{"compound": "VSe2", "system": "sheet", "method": "PBEsol", "cell parameter a [Å]": 3.269, "mean nearest-neighbor separation [Å]": 2.463, "thickness t measured between outermost atomic centres [Å]": 3.165}
{"compound": "SeTe₂Zn₃", "space_group": "#119", "system": "atomic ordering with Imm2 symmetry", "method": "Stillinger-Weber (force field)", "ΔE relative to the I4̄m2 configuration [meV atom⁻¹]": 0.004}